DFT results

We ran r2SCAN on a neutral Mo vacancy in Mo3Se3I (R-3) (28-atom cell, from the pure elements) and found that its formation energy E_f is 2.1 eV.

When the neutral S vacancy (site 6 of 7) in TaW3S7Se (Pm) (24-site supercell, all Δμ = 0 relative to the elemental phases) is calculated with rVV10, the formation energy E_f is 3.4 eV.

We ran PET-MAD-S 1.6 (machine-learned potential) on the neutral B vacancy in W2B (I4/mcm) (W-rich limit, 24-atom supercell) and found that its formation energy E_f is 1.0 eV.

We ran HSE06 on neutral antisite As on the Sb sublattice (site 1 of 5) in In2Al4AsSb5 (P1) (24-site supercell, all Δμ = 0 relative to the elemental phases) (remark: doubtful: it includes the strain energy of another functional's geometry) and found that its formation energy E_f is -0.4 eV.

When the neutral Si vacancy (site 3 of 3) in WTiSi3C5 (P3m1) (40-site supercell, all Δμ = 0 relative to the elemental phases) is calculated with HSE06 (remark: doubtful: it includes the strain energy of another functional's geometry), the formation energy E_f is 5.3 eV.

When the neutral O vacancy (next to 1 Ga) in ScInGa2O6 (Cm) (30-site supercell, all Δμ = 0 relative to the elemental phases) is calculated with PBEsol, the formation energy E_f is 4.4 eV.

When a neutral Pt interstitial in SrPt2O6 (P-31m) (27-atom cell, from the pure elements) is calculated with MACE-MPA-0 (machine-learned potential), the formation energy E_f is -0.6 eV.

When the neutral O vacancy (next to 2 Ga and 1 Sb) in MnGa2SbO8 (Cmmm) (24-site supercell, all Δμ = 0 relative to the elemental phases) is calculated with PBEsol, the formation energy E_f is 1.2 eV.